| Compound | Space group | Case | Theory | Nearest-neighbor distance of As at the dislocation core, charge state 0 [Å] | Löwdin atomic charge of As at the dislocation core (defect charge state 0) [e] | Distance of the lowest-energy site from the dislocation core centre, charge state 0 [Å] | Percentage excess in Voronoi volume, in the pristine core, at its preferred site in charge state 0 [%] |
|---|---|---|---|---|---|---|---|
| GaAs (gallium(III) arsenide) | F-43m | As substituting for Ga at the Ga-core 60° perfect dislocation, Burgers vector 1/2⟨110⟩, line along ⟨110⟩, glide plane (111), core structure: glide set, with a 5/7 ring and a single period, one defect per 16.0 Å of line | r²SCAN | 2.41 | 0.07 | 0.9 | 16.6 |